First-principles data

As1 In5 P2 Sb2 (space group R3m, no. 160) was studied in GGA-PBEsol, where its ΔE_f equals -0.10 eV atom⁻¹.
In2 Te1 (space group Cmcm, no. 63) was studied in GGA-PBEsol, where its ΔE_f equals -0.16 eV atom⁻¹. In experiments on In2 Te1 (phase not stated), the formation enthalpy is -19 kcal/mol (298 K).
Cd6 Mg1 Se1 Te6 (space group R3m, no. 160) was studied in GGA-PBEsol, where its ΔE_f equals -0.48 eV atom⁻¹.
Within HSE06+D3(BJ), Al1 Cl1 I2 (space group P1, no. 1) is found to have a ΔE_f of -1.26 eV atom⁻¹.
Sr2BiBr2 (space group I4/mmm) was studied in SevenNet-0 (machine-learned potential), where its ΔE_f equals -1.51 eV atom⁻¹.
Within SevenNet-0 (machine-learned potential), Ba2 Ga1 In1 O5 (space group Ima2, no. 46) is found to have a ΔE_f of -2.24 eV atom⁻¹.
Within r2SCAN+D3(BJ), Ge3 In4 O14 Si1 (space group P1, no. 1) (remark: doubtful: the cell isn't fully relaxed) is found to have a ΔE_f of -2.03 eV atom⁻¹.
Ga8As5Sb3 (space group R3m) was studied in GGA-PBEsol, where its ΔE_f equals -0.21 eV atom⁻¹.